oxygen vacancy near the a-La<sub>2</sub>O<sub>3</sub>/a-HfO<sub>2</sub> interface, interface 1, depth 5.4 Å into a-HfO<sub>2</sub>, 3 hafnium neighbors by HSE06 (remark: one site in one model; a metastable level; not converged with the cell's size; this method missed its lab check; includes rebonding) -> vertical level above valence band of amorphous La2O3 (charge +1 to 0) 4.73 eV, relaxation energy after the vertical transition (charge +1 to 0) 1.15 eV, vertical level above valence band of amorphous La2O3 (charge 0 to +1) 2.32 eV, relaxation energy after the vertical transition (charge 0 to +1) 1.25 eV, mass-weighted displacement ΔQ between the charge states (+1/0) 11.3 amu^½ Å